Computed values

Calculations on a two-dimensional crystal of ScTeCl (+2% uniaxial strain along a shortest lattice vector, other dimensions held) with DFT-LDA yield an electron affinity of 5.06 eV.

With SevenNet-l3i5+D3(BJ) (machine-learned potential), we obtain for MoSSe (Cm) (+1% biaxial strain in the (100) plane) a volume of 19.0 Å³/atom.

Calculations on RuCrCN (R3m) (on the lattice of CrMoCN) with AM05 yield a calculated band gap of 0.00 eV.

With DFT (PBE), we obtain for Ge2STe (Cm) (-2.4% uniaxial strain along [100]) a volume of 24.4 Å³/atom.

Calculations on CuNiTe2 (copper nickel telluride) (R-3m) with PET-OMat-S (machine-learned potential) yield an elastic constant C44 of 37.76 GPa, a Poisson's ratio (Hill average) of 0.356, a longitudinal speed of sound in a polycrystal of 3.749 km/s, a transverse speed of sound in a polycrystal of 1.771 km/s and an elastic Debye temperature of 220.1 K.

Calculations on TiTaO4 (titanium tantalum oxide) (P-4m2) (on the lattice of ScTaO4) with DFT (PBE) yield a density of states within about 0.2 eV of the Fermi level of 0.688 states/eV per atom, a spin polarisation near the Fermi level of 84.87 % and a largest spin moment on one atom of 0.702 μB.

Calculations on intermetallic Ti2TaWCo8 (R3m) (+1% biaxial strain in the (0001) plane) with DFT (PBE) yield a strain normal to the (0001) plane of -0.656 %.

Calculations on TiO2 (titanium dioxide) (P3_221) (+1.6% biaxial strain in the (0001) plane) with rev-vdW-DF2 (remark: without LO-TO splitting) yield a top optical phonon of 950 cm-1. Measurements on unstrained TiO2 (rutile, P42/mnm) find a highest zone-centre phonon of 826 cm⁻¹ (Raman-active B2g mode).

Calculations on NaLi7O4 (sodium lithium oxide) (Cm) with HSEsol yield a calculated smallest direct gap of 5.889 eV.

Calculations on ThSi (thorium monosilicide) (P6_3/mmc) (-1.5% uniaxial strain along [0001]) with DFT-LDA yield a calculated band gap of 0.00 eV.

Calculations on WVC2 (tungsten vanadium carbide) (Pmm2) with vdW-DF-C09 (remark: without LO-TO splitting) yield a top optical phonon of 649 cm-1.

With r2SCAN meta-GGA, we obtain for MgV2O4 (I41/a) a calculated gap between filled and empty bands at the mesh's k-points, which can be wider than the band gap (0 if under 0.1 eV) of 0.00 eV.